Calculated properties

With LDA, we obtain for hcp Ta (P63/mmc) a density of electronic states g(E) within roughly 0.2 eV on either side of the Fermi level of 1.252 states/eV per atom.